First-principles data

Within DFT-r2SCAN, a (21-31) slab of La2ZnNiO6 (lanthanum zinc nickel oxide) (#148) (without spin polarization) (remark: may be polar) is found to have a γ_surf of 1.69 J/m². Within DFT-r2SCAN, YAgW2O8 (C2/m) is found to have a density of 7.54 g/cm^3, an energy above the convex hull of competing phases of -42 meV atom⁻¹ and a crystal binding energy relative to isolated atoms of 6.26 eV per atom. Within DFT-r2SCAN, Na2GdCl5 (sodium gadolinium chloride) (#62) is found to have a K0 of 25 GPa. ZrBeSi (zirconium beryllium silicide) (#194) was studied in DFT-r2SCAN, where its ΔEf equals -0.79 eV per atom. TiRhGe (titanium rhodium germanide) (#62) (without spin polarization) was studied in DFT-r2SCAN, where its ΔEf equals -0.82 eV per atom. Within r²SCAN+rVV10, the (010) surface of InAsSe (Cmcm) (remark: perhaps lowered by a distortion) is found to have a γ_surf of 0.16 J/m². Within r²SCAN+U, wurtzite ZnO (P63mc) is found to have a K0 of 150 GPa. When it is measured, the bulk modulus is 143.5 GPa (zincite, single crystal, 298 K, adiabatic). Within the study of doping limits (r²SCAN+rVV10, against HSE06's band edges), ordered Cd0.8Zn0.2Te (#160) is found to have an n-type pinning energy below the CBM of -0.12 eV, a VBM-referenced Fermi energy at the hole-doping limit of -0.31 eV and a min(n-type doping limit below CBM, p-type doping limit above VBM) of -0.31 eV. The (110) surface of ZrMoN2 (Pnma) was studied in DFT-r2SCAN, where its work function equals 3.57 eV. BaGa2GeS6 (P1) was studied in r²SCAN+rVV10, where its magnetic moment per atom equals 0.00 μB per atom. tetragonal SrTiO3 was studied in the study of doping limits (r²SCAN, against HSE06's band edges), where its VBM-referenced Fermi energy at the hole-doping limit equals 1.11 eV and its n-type pinning energy below the CBM equals -1.24 eV. A (041) slab of LaSnH (lanthanum tin hydride) (#63) was studied in DFT-r2SCAN, where its γ_surf equals 0.79 J/m².